Calculated properties

PrZnGa [P6₃/mmc]
functional: r2SCAN
per-atom electron population of the occupied Ga(4p) states: 2.8
normalized first moment of the occupied Ga 4p projected density of states about E_F: -1.71 eV

Ca₃Zn₂ [P4₂/mnm]
functional: r2SCAN
V/N: 27.7 Å^3/atom

SrMg3Cl8 [R-3m]
functional: r²SCAN+rVV10
energy separation between the two highest valence bands: 0.00 eV

YSc₅Al₄ [P4/mmm]
functional: r2SCAN
Drude plasma energy ħΩ_p: 2.40 eV
root-mean-square Fermi velocity: 2.74 ×10⁵ m/s
ρλ: 25.7 ×10⁻¹⁶ Ω m²
min. plasma freq.: 1.65 eV
ħω_p (max): 2.69 eV
product of bulk resistivity and mean free path (ρ_0λ) along the optimal axis: 20.8 ×10⁻¹⁶ Ω m²

Be₂As₂O₇ [C2/c]
functional: HSE06
calculated E_g^dir: 5.92 eV
calculated E_g^SOC: 5.88 eV

BaGa₂SiSe₆ [P1]
functional: HSE06
calculated E_g^dir: 3.21 eV
calculated E_g^SOC: 2.98 eV
lab value: BaGa2SiSe6 (trigonal, R3): band gap 2.88 eV

BaPt₅Ge₃ [Cmcm]
functional: r2SCAN
real part ε_1 of the complex permittivity for 633 nm light: 0.00
ε_2 at 633 nm: 18

Ca4Pt3Cu [Pmm2]
functional: r2SCAN
ε_2^inter(0.5 eV): 15
ε_2^inter(0.75 eV): 11
ε_2^inter(1 eV): 22
ε_2^inter(1.25 eV): 22
ε_2^inter(1.5 eV): 17
ε_2^inter(2 eV): 16

ZnSnSbP [Cc]
functional: r²SCAN+rVV10
per-atom electron population of the occupied Zn(3d) states: 10
occupied Zn 3d band centre relative to the VBM: -7.30 eV
per-atom electron population of the occupied Sn(5s) states: 1.3
occupied Sn 5s band centre relative to the VBM: -8.34 eV
per-atom electron population of the occupied Sn(5p) states: 2.3
per-atom electron population of the occupied Sb(5s) states: 1.7

KNd₂NbO₆ [C2/m]
functional: r2SCAN
V/N: 15.2 Å^3/atom

Na3Sc2AlO6 [C2/m]
functional: r²SCAN shifted to the HSE06 gap
refractive index extrapolated to infinite wavelength: 1.78
electronic dielectric constant: 3.18
refractive index n (λ = 589 nm): 1.81
zero-frequency electronic birefringence Δn(0): 0.090
double refraction for 589 nm light: 0.096
Abbe number: 46

YFe4In [F-43m]
functional: r²SCAN+SOC
spin-only magnetisation: 1.21 T

Sr₄Pt₃Au [Pmm2]
functional: r2SCAN
R(450 nm): 45 %
R(550 nm): 42 %
R(633 nm): 42 %
R(650 nm): 42 %

Ag2BiCl6 [P42/mnm]
functional: r²SCAN+rVV10
mean net atomic charge of Ag from Bader analysis: 0.78 e
mean net atomic charge of Bi from Bader analysis: 1.75 e
mean net atomic charge of Cl from Bader analysis: -0.55 e

C₁₀H₁₂AgN₅O₃ [C2/c]
functional: r²SCAN+rVV10
per-atom electron population of the occupied Ag(4d) states: 9.8
occupied Ag 4d band centre relative to the VBM: -2.11 eV
per-atom electron population of the occupied C(2p) states: 2.8
occupied C 2p band centre relative to the VBM: -5.42 eV
per-atom electron population of the occupied O(2p) states: 4.5
occupied O 2p band centre relative to the VBM: -4.11 eV

Cu₂Ti₃Sb(PO₄)₆ [R3]
functional: r²SCAN+U
density of states effective mass for electrons: 14 mₑ
N_c at 300 K: 1.4e+21 per cm³
energy distance to the next-lowest conduction band with the same spin orientation: 0.07 eV
energy separation to the opposite-spin conduction band minimum: 0.12 eV
valence-band density-of-states effective mass: 32 mₑ
N_v at 300 K: 4.6e+21 per cm³